* intermetallic Al8Mo3 (#12), vacancy-mediated Al self-diffusion jump, initial site Al 4i (NN: Al, 2.65 Å), final site Al 4i (NN: Al, 2.68 Å), 2.69 Å apart, fractional Δr = (0.04, -0.5, -0.19), unit cell with β = 101°: RPBE + a wind-force scattering model (remark: the same calculation in r2SCAN missed its lab check; the scattering model may not suit this case; may be far off, as the crystal has few carriers; the calculated sign isn't robust; its sign is often wrong in transition metals) wind effective charge–resistivity product K for current along the hop direction (negative if the atom is pushed with the electrons) -542 μΩ cm
* Ta (#229), Ir solute–vacancy exchange jump into a neighboring Ta site, jump vector (0.5, 0.5, 0.5) in fractional coordinates, jump length 2.86 Å: RPBE + a wind-force scattering model (remark: the same calculation in r2SCAN missed its lab check; its sign is often wrong in transition metals) wind effective charge–resistivity product K for current along the hop direction (negative if the atom is pushed with the electrons) 68 μΩ cm
* Ni5Al3 (Cmmm), jump of one host Ni atom into a neighboring Ni vacancy, 2.47 Å jump with fractional vector 0.25, 0.25, 0, from the 2a Ni site to the 4e Ni site, with the a axis shorter than b: r²SCAN + a wind-force scattering model (remark: this method missed its lab check; its sign is often wrong in transition metals) wind effective charge–resistivity product K for current along the hop direction (negative if the atom is pushed with the electrons) -212 μΩ cm, electromigration wind-force coefficient K, Z*_wind × ρ, with j ∥ a (negative = force in the direction of electron flow) -263 μΩ cm, electron-wind coefficient K = Z*_wind ρ for current along b (negative for a push along the electron flow) -172 μΩ cm
* intermetallic Re2Al (#139), vacancy-mediated Re self-diffusion jump, jump vector (-1, 0, 0) in fractional coordinates, jump length 2.98 Å: LAK + a wind-force scattering model (remark: the same calculation in r2SCAN missed its lab check; its sign is often wrong in transition metals) wind effective charge–resistivity product K for current along the hop direction (negative if the atom is pushed with the electrons) -126 μΩ cm